DFT results

| compound | case | method | remark | result |
|---|---|---|---|---|
| a free-standing (111) film of 5 cation layers cut from non-polar orthorhombic (Pbcn) ZrO2 | indexed on a 5.0 × 5.6 × 5.2 Å cell, with 1 HF taken up on each face per 48 Å² cell | r2SCAN+rVV10 | not checked against measurements; the Pbcn crystal isn't quite a minimum; it may have no barrier to the lower form; sensitive to the arrangement of H; only metastable | effective coordination number in cation layer 1, counted from the surface with the higher vacuum level 5.7; effective coordination number in cation layer 2, counted from the surface with the higher vacuum level 6.1; effective coordination number in cation layer 3, counted from the surface with the higher vacuum level 6.0; effective coordination number in cation layer 4, counted from the surface with the higher vacuum level 5.7; effective coordination number in cation layer 5, counted from the surface with the higher vacuum level 5.3 |
| free-standing (101)-cut membrane of rutile-structured GeO2 (P42/mnm) comprising 6 cationic layers | 2×1 surface supercell (46 Å²), each surface carrying 2 additional O as peroxo species | r2SCAN+rVV10 | not checked against measurements | effective co-ordination number of cation layer 1, counting inwards from each face and averaging the two 4.5; effective co-ordination number of cation layer 2, counting inwards from each face and averaging the two 6.0; effective co-ordination number of cation layer 3, counting inwards from each face and averaging the two 6.0 |